When Tl2Ba [#194] (cell and coordinates from the r²SCAN meta-GGA) is calculated with r²SCAN + SOC + Boltzmann transport with a constant mean free path (remark: the same calculation in r2SCAN missed its lab check; the mean Hall coefficient's sign depends on the scattering that is assumed), the Hall carrier concentration nH at 295 K (from the magnitude of the mean RH) is 0.0961 ×10²² cm⁻³ and the μH/λ at 295 K (mean free path λ in nm) is 4.39 cm² V⁻¹ s⁻¹. We ran LAK + Boltzmann transport with a constant mean free path on TaPtTe5 [Cmcm] (r2SCAN structure, axes a < b < c) (remark: the same calculation in r2SCAN missed its lab check; without dispersion, so weakly bound layers or chains may lie too far apart; so anisotropic that a polycrystal's value can lie far from the mean; numerically unsure, as it hardly conducts in one direction) and found that its Hall carrier concentration nH at 295 K (from the magnitude of the mean RH) is 0.260 ×10²² cm⁻³. We ran HSE06 + Boltzmann transport with a constant mean free path on TaNi2 [I4/mmm] (r2SCAN structure) (remark: the same calculation in r2SCAN missed its lab check; the lattice has imaginary phonons at 295 K in one or more functionals) and found that its Hall carrier concentration nH at 295 K (from the magnitude of the mean RH) is 6.71 ×10²² cm⁻³ and its μH/λ at 295 K (mean free path λ in nm) is 0.676 cm² V⁻¹ s⁻¹. When Cu4La3P4O2 [#139] (cell and coordinates from the r²SCAN meta-GGA) is calculated with HSE06 + Boltzmann transport with a constant mean free path (remark: the same calculation in r2SCAN missed its lab check; may not be converged; so anisotropic that a polycrystal's value can lie far from the mean), the Hall carrier concentration nH at 295 K (from the magnitude of the mean RH) is 0.549 ×10²² cm⁻³ and the μH/λ at 295 K (mean free path λ in nm) is 3.16 cm² V⁻¹ s⁻¹. We ran LAK + Boltzmann transport with a constant mean free path on BaAuSn3 [I4mm] (r2SCAN structure) (remark: the same calculation in r2SCAN missed its lab check; so anisotropic that a polycrystal's value can lie far from the mean) and found that its Hall carrier concentration nH at 295 K (from the magnitude of the mean RH) is 0.493 ×10²² cm⁻³ and its μH/λ at 295 K (mean free path λ in nm) is 4.85 cm² V⁻¹ s⁻¹. We ran r²SCAN + SOC + Boltzmann transport with a constant mean free path on CaF2-type Ga2Pt (cell and coordinates from the r²SCAN meta-GGA) (remark: the same calculation in r2SCAN missed its lab check) and found that its Hall carrier concentration nH at 295 K (from the magnitude of the mean RH) is 11.1 ×10²² cm⁻³ and its μH/λ at 295 K (mean free path λ in nm) is 0.666 cm² V⁻¹ s⁻¹. When CdCu2Ca5 [#140] (cell and coordinates from the r²SCAN meta-GGA) is calculated with r²SCAN + SOC + Boltzmann transport with a constant mean free path (remark: the same calculation in r2SCAN missed its lab check), the Hall carrier concentration nH at 295 K (from the magnitude of the mean RH) is 11.5 ×10²² cm⁻³ and the μH/λ at 295 K (mean free path λ in nm) is 0.255 cm² V⁻¹ s⁻¹. We ran r²SCAN + SOC + Boltzmann transport with a constant mean free path on Pb2Pd [#140] (cell and coordinates from the r²SCAN meta-GGA) (remark: the same calculation in r2SCAN missed its lab check) and found that its Hall carrier concentration nH at 295 K (from the magnitude of the mean RH) is 9.76 ×10²² cm⁻³ and its μH/λ at 295 K (mean free path λ in nm) is 0.448 cm² V⁻¹ s⁻¹. We ran PBEsol + Boltzmann transport with a constant mean free path on Ga16Co3Y4 [#123] (cell and coordinates from the r²SCAN meta-GGA) (remark: the same calculation in r2SCAN missed its lab check; so anisotropic that a polycrystal's value can lie far from the mean) and found that its Hall carrier concentration nH at 295 K (from the magnitude of the mean RH) is 0.667 ×10²² cm⁻³ and its μH/λ at 295 K (mean free path λ in nm) is 2.46 cm² V⁻¹ s⁻¹. We ran PBEsol + Boltzmann transport with a constant mean free path on Cu4Y3Si4 [#71] (r2SCAN-optimized geometry with lattice parameters a < b < c) (remark: the same calculation in r2SCAN missed its lab check; so anisotropic that a polycrystal's value can lie far from the mean) and found that its Hall carrier concentration nH at 295 K (from the magnitude of the mean RH) is 0.796 ×10²² cm⁻³ and its μH/λ at 295 K (mean free path λ in nm) is 2.70 cm² V⁻¹ s⁻¹. We ran PBEsol + Boltzmann transport with a constant mean free path on Mo2As3 [#12] (structure optimized with r2SCAN, axes chosen so that a > c > b) (remark: the same calculation in r2SCAN missed its lab check; so anisotropic that a polycrystal's value can lie far from the mean) and found that its Hall carrier concentration nH at 295 K (from the magnitude of the mean RH) is 1.97 ×10²² cm⁻³ and its μH/λ at 295 K (mean free path λ in nm) is 1.01 cm² V⁻¹ s⁻¹. When L12 ScGa3 [Pm-3m] (r2SCAN structure) is calculated with r²SCAN + Boltzmann transport with a constant mean free path (remark: this method missed its lab check), the Hall carrier concentration nH at 295 K (from the magnitude of the mean RH) is 3.70 ×10²² cm⁻³ and the μH/λ at 295 K (mean free path λ in nm) is 1.83 cm² V⁻¹ s⁻¹. We ran r²SCAN + Boltzmann transport with a constant mean free path on Ir2BaB2 [#139] (cell and coordinates from the r²SCAN meta-GGA) (remark: this method missed its lab check; the bands' parts of the mean Hall coefficient nearly cancel, so unequal scattering could change even its sign) and found that its Hall carrier concentration nH at 295 K (from the magnitude of the mean RH) is 3.86 ×10²² cm⁻³ and its μH/λ at 295 K (mean free path λ in nm) is 0.593 cm² V⁻¹ s⁻¹. When In2Ca4N [#141] (cell and coordinates from the r²SCAN meta-GGA) is calculated with HSE06 + Boltzmann transport with a constant mean free path (remark: the same calculation in r2SCAN missed its lab check; so anisotropic that a polycrystal's value can lie far from the mean), the Hall carrier concentration nH at 295 K (from the magnitude of the mean RH) is 0.500 ×10²² cm⁻³ and the μH/λ at 295 K (mean free path λ in nm) is 3.21 cm² V⁻¹ s⁻¹. When SnCu2Li [#194] (cell and coordinates from the r²SCAN meta-GGA) is calculated with LAK + Boltzmann transport with a constant mean free path (remark: the same calculation in r2SCAN missed its lab check), the Hall carrier concentration nH at 295 K (from the magnitude of the mean RH) is 2.50 ×10²² cm⁻³ and the μH/λ at 295 K (mean free path λ in nm) is 1.86 cm² V⁻¹ s⁻¹. When Y5S7 [#12] (structure optimized with r2SCAN, axes chosen so that a > c > b) is calculated with HSE06 + Boltzmann transport with a constant mean free path (remark: the same calculation in r2SCAN missed its lab check; so anisotropic that a polycrystal's value can lie far from the mean), the Hall carrier concentration nH at 295 K (from the magnitude of the mean RH) is 1.25 ×10²² cm⁻³ and the μH/λ at 295 K (mean free path λ in nm) is 0.779 cm² V⁻¹ s⁻¹.